| Crystal | Space group | System | Functional | Remark | Result |
|---|---|---|---|---|---|
| LaCdPO | R-3m | on the lattice of LaZnPO | r²SCAN | - | mean distance to the nearest neighbour 2.423 Å; mean distance from the Cd site to its 4 nearest neighbours 2.558 Å |
| monoclinic C₄H₇I₂NSe₂ | Cc, monoclinic | - | r²SCAN | - | volume 16.4 Å³/atom |
| cubic CdAuY₂ | Fm3̄m, cubic | - | SCAN+rVV10 | - | density of states within about 0.2 eV of the Fermi level 0.571 states/eV per atom; mean Fermi velocity 5.308 10⁵ m/s |
| trigonal Al₃Rh₂ | P3̄m1, trigonal | - | optPBE-vdW | doubtful: it includes the strain energy of another functional's geometry | formation energy -0.83 eV/atom |